DFT results

With HSE06, we obtain for an N vacancy in a stack of monoclinic HfO2(010) between TiN(001) electrodes (in the electrode's outer plane at interface 1, at a site bonded to 5 Ti, 9.4×10¹³ per cm²) (remark: one site in one model; only its sign was checked against measurements) a shift in electron barrier height (positive if the EWF increases) of -0.08 eV.